First-principles data

LaPd2In2 (I4/mmm) by r2SCAN -> hyperbolic bandwidth 0.00 eV, average interband dielectric loss factor ε″ over the 800–2500 nm band 33
La3Ni2Si7 (Cmmm) by r2SCAN -> hyperbolic bandwidth 0.00 eV, average interband dielectric loss factor ε″ over the 800–2500 nm band 38
La2Ni4InGe3 (P-4m2) by r2SCAN -> hyperbolic bandwidth 0.00 eV, average interband dielectric loss factor ε″ over the 800–2500 nm band 27
Y5RuAu4 (P4/mmm) by r2SCAN -> hyperbolic bandwidth 0.00 eV, average interband dielectric loss factor ε″ over the 800–2500 nm band 29
LaY3Pt2 (Pmc21) by r2SCAN -> hyperbolic bandwidth 0.00 eV, average interband dielectric loss factor ε″ over the 800–2500 nm band 32
La6PTe3S2 (C2/m) by r2SCAN+rVV10 -> hyperbolic bandwidth 0.26 eV, average interband dielectric loss factor ε″ over the 800–2500 nm band 25
SrCaRh2Zn (Imm2) by r2SCAN -> hyperbolic bandwidth 0.00 eV, average interband dielectric loss factor ε″ over the 800–2500 nm band 24
In2GaSe4 (I-42m) by r2SCAN+rVV10 -> hyperbolic bandwidth 0.14 eV, average interband dielectric loss factor ε″ over the 800–2500 nm band 0.98
Sc4RhCu2In (R-3m) by r2SCAN -> hyperbolic bandwidth 0.00 eV, average interband dielectric loss factor ε″ over the 800–2500 nm band 31
Ni6AlB2 (Immm) by r2SCAN -> hyperbolic bandwidth 0.00 eV, average interband dielectric loss factor ε″ over the 800–2500 nm band 51
Y2Pt4CuAl3 (P-4m2) by r2SCAN -> hyperbolic bandwidth 0.00 eV, average interband dielectric loss factor ε″ over the 800–2500 nm band 43
CuMgIn2Te4 (I-42m) by r2SCAN+rVV10 -> hyperbolic bandwidth 0.00 eV, average interband dielectric loss factor ε″ over the 800–2500 nm band 0.91
CaAg2In3 (Immm) by r2SCAN -> hyperbolic bandwidth 0.00 eV, average interband dielectric loss factor ε″ over the 800–2500 nm band 52
MgTi4SnC2 (P-6m2) by r2SCAN -> hyperbolic bandwidth 0.00 eV, average interband dielectric loss factor ε″ over the 800–2500 nm band 34
Y5Sn13 (Immm) by r2SCAN -> hyperbolic bandwidth 0.00 eV, average interband dielectric loss factor ε″ over the 800–2500 nm band 56
Sc6Rh5Zn (Immm) by r2SCAN -> hyperbolic bandwidth 0.00 eV, average interband dielectric loss factor ε″ over the 800–2500 nm band 45
Sc4Ru2In5 (P2/m) by r2SCAN -> hyperbolic bandwidth 0.00 eV, average interband dielectric loss factor ε″ over the 800–2500 nm band 42
La2YGa2 (P4/mbm) by r2SCAN -> hyperbolic bandwidth 0.00 eV, average interband dielectric loss factor ε″ over the 800–2500 nm band 36
Ni3Rh4 (Immm) by r2SCAN -> hyperbolic bandwidth 0.00 eV, average interband dielectric loss factor ε″ over the 800–2500 nm band 73
Nb2VB6 (P6/mmm) by r2SCAN -> hyperbolic bandwidth 0.00 eV, average interband dielectric loss factor ε″ over the 800–2500 nm band 50
LaNi3Zn9 (C2/m) by r2SCAN -> hyperbolic bandwidth 0.00 eV, average interband dielectric loss factor ε″ over the 800–2500 nm band 49
BaCu6Ge2 (P4/mmm) by r2SCAN -> hyperbolic bandwidth 0.00 eV, average interband dielectric loss factor ε″ over the 800–2500 nm band 29
Sr2RhInN (P4/mmm) by r2SCAN -> hyperbolic bandwidth 0.00 eV, average interband dielectric loss factor ε″ over the 800–2500 nm band 25
Cu3Sn (I4/mmm) by r2SCAN -> hyperbolic bandwidth 0.00 eV, average interband dielectric loss factor ε″ over the 800–2500 nm band 31
Ba4PtAg2 (C2/m) by r2SCAN -> hyperbolic bandwidth 0.00 eV, average interband dielectric loss factor ε″ over the 800–2500 nm band 23
Th2ScNi2 (P4/mbm) by r2SCAN -> hyperbolic bandwidth 0.00 eV, average interband dielectric loss factor ε″ over the 800–2500 nm band 54
BaPtAs (I41md) by r2SCAN+rVV10 -> hyperbolic bandwidth 0.06 eV, average interband dielectric loss factor ε″ over the 800–2500 nm band 17
LaYNiRh (Amm2) by r2SCAN -> hyperbolic bandwidth 0.00 eV, average interband dielectric loss factor ε″ over the 800–2500 nm band 30
NiRu4Ir (Amm2) by r2SCAN -> hyperbolic bandwidth 0.00 eV, average interband dielectric loss factor ε″ over the 800–2500 nm band 90
Pt2As (C2/m) by r2SCAN -> hyperbolic bandwidth 0.00 eV, average interband dielectric loss factor ε″ over the 800–2500 nm band 44
ScMgZrAg (P4mm) by r2SCAN -> hyperbolic bandwidth 0.00 eV, average interband dielectric loss factor ε″ over the 800–2500 nm band 39
Ca5CuIn4 (P4/mmm) by r2SCAN -> hyperbolic bandwidth 0.00 eV, average interband dielectric loss factor ε″ over the 800–2500 nm band 19